We ran r2SCAN on r2SCAN+rVV10 geometries on the reaction Si-O + HF → Si-F + H-O of one molecule with one Si-O bond in 7 at.% F-doped silica glass (SiOF) modeled as Si$_{36}$F$_{8}$O$_{68}$ (one typical bond, r = 1.62 Å, θ(Si–O–Si) = 150°, nearest neighbors of attacked Si: 4 O, of leaving O: 2 Si) (remark: not checked against measurements; the glass is a bond-switching model) and found that its energy of the molecule beside the bond before it reacts (relative to the free gas and the empty glass) is -0.22 eV.
When the reaction Ta-N + H2O → Ta-OH + H-N of one molecule with one Ta-N bond in vitreous Ta$_{3}$N$_{5}$ (single reaction site picked for a low TS: breaking bond 2.06 Å, first shell of attacked Ta 6 N, first shell of leaving N 3 Ta, angles to the bond at leaving atom 103° and 119°) is calculated with PBE0-D3(BJ) on r2SCAN+rVV10 geometries (remark: not checked against measurements; a learned potential made the glass; other bonds change too; the search is unsure in glasses with a metal), the energy of the molecule beside the bond before it reacts (relative to the free gas and the empty glass) is -0.53 eV.
When the reaction P-O + NH3 → P-NH2 + H-O of one molecule with one P-O bond in amorphous Si$_{28}$B$_{6}$P$_{4}$O$_{75}$ (BPSG, 3 B : 2 P : 14 Si) (single representative site, bond length 1.56 Å, bond angle 151° at the leaving O, nearest neighbors 4 O for the attacked P and 1 P and 1 Si for the leaving O) is calculated with PBE0-D3(BJ) on r2SCAN+rVV10 geometries (remark: not checked against measurements; the glass is a bond-switching model), the energy of the molecule beside the bond before it reacts (relative to the free gas and the empty glass) is -0.31 eV.
We ran rev-vdW-DF2 on r2SCAN+rVV10 geometries on the reaction Si-Si + H2 → Si-H + H-Si of one molecule with one Si-Si bond in hydrogenated amorphous silicon-carbon alloy (a-SiC:H) with 42 at.% H (model composition Si$_{40}$C$_{44}$H$_{60}$) (one bond selected for low TS energy, r = 2.4 Å, CN(attacked Si) = 3 C + 1 Si, CN(leaving Si) = 3 C + 1 Si, angles to the bond at the leaving atom 96°, 101° and 118°) (remark: not checked against measurements; the glass is a bond-switching model) and found that its energy of the molecule beside the bond before it reacts (relative to the free gas and the empty glass) is -0.12 eV.